DFT results

We ran PBE on InBP2 in P-4m2 (remark: doubtful: the cell and its end members may not have kept one structure) and found that its E_mix (ref. InP and BP, both F-43m) is 388.7 meV/atom.